First-principles data

We ran MS2 on the (001) surface of monoclinic HfO2 [P21/c] (5.2 Å film) (remark: doubtful: the cells may differ in a second way, such as a distortion that only some of them made, so their differences needn't come from the stated change) and found that its ionization energy is 7.28 eV.
When a 2D sheet of In4Te2SeS [Pm] (1-layer) is calculated with LDA, the electron affinity is 4.56 eV.
We ran PBEsol on a nitrogen-on-oxygen substitution (next to 1 Ga and 2 Sc) in GaScO3 [C2/m] (x_N = 5.56%) and found that its net spin moment of the cell is 1 μB and its largest spin moment on one atom is 0.528 μB.
We ran SevenNet-0 (machine-learned potential) on a neutral S-on-W antisite in NbWS4 [R3m] (24-atom cell, from the pure elements) (remark: doubtful: it includes the strain energy of another functional's geometry) and found that its defect formation energy is 4.89 eV.